MoO3 (molybdenum(VI) oxide), two-dimensional structure, ε_biax = +3% in plane by PBE0@PBE -> calculated band gap 4.4 eV